When an O atom (bonded to 2 Ga and 1 Zn; 2.29 Å from the defect) at interstitial H (charge -1; as a hydroxyl; nearest metals Zn at 2.5 Å, Ga at 2.7 Å, Ga at 2.8 Å, Zn at 2.8 Å and In at 2.9 Å) in amorphous InGaZnO4 cooled from the melt at 3 K/ps is calculated with HSE06 on r²SCAN geometries (remark: such values missed their lab check; a learned potential made the glass; metals trap two of the electrons, and in HSE06 such forms are almost never as stable as charge +1), the quadrupole coupling C_Q of ¹⁷O is 5.02 MHz.